When a substitutional Zn dopant complexed with interstitial Fe (Zn_Si–Feᵢ) in diamond cubic Si (Fd3̄m) (charge 0, spin 2, about Cs symmetry, nucleus: Si with 4 Si at 2.34 to 2.41 Å and 1 Fe at 2.48 Å, 2.48 Å from the atom with the most spin, mean of 2 alike) is calculated with PBEsol on HSE06 geometries (remark: the isotropic part lacks core polarization), the ²⁹Si a_iso is 1.97 MHz and the anisotropic ²⁹Si hyperfine constant b (A∥ = a + 2b) is 1.19 MHz.
We ran DD-PBE0 on HSE06 geometries on F on the C site complexed with interstitial F (F_C–Fᵢ) in 4H-SiC (4H polytype, charge +1, spin 1/2, on the quasi-cubic site of C, about C1 symmetry, nucleus: Si with 4 C at 1.89 to 1.91 Å, 3.26 Å from the atom with the most spin) (remark: probably depends on the cell's size; the isotropic part lacks core polarization) and found that its ²⁹Si a_iso is -129 MHz and its anisotropic ²⁹Si hyperfine constant b (A∥ = a + 2b) is -0.50 MHz.
When Zr on the Si site complexed with interstitial H (Zr_Si–Hᵢ) in α-quartz SiO₂ (charge 0, spin 1/2, about C1 symmetry, nucleus: Si with 4 O at 1.61 to 1.62 Å, 4.93 Å from the atom with the most spin) is calculated with HSE06 hybrid DFT (remark: this charge is never the stable one; the isotropic part lacks core polarization), the ²⁹Si a_iso is -18.2 MHz and the anisotropic ²⁹Si hyperfine constant b (A∥ = a + 2b) is -0.89 MHz.
When C on the N site complexed with P on the Si site (C_N–P_Si) in beta-Si₃N₄ (charge -1, spin 1/2, on the N site with 3 Si at a mean 1.74 Å, about Cs symmetry, nucleus: Si with 4 N at 1.71 to 1.74 Å, 5.87 Å from the atom with the most spin, mean of 2 alike) is calculated with PBEsol on HSE06 geometries (remark: this charge is never the stable one; the isotropic part lacks core polarization), the ²⁹Si a_iso is -22.9 MHz and the anisotropic ²⁹Si hyperfine constant b (A∥ = a + 2b) is -1.08 MHz.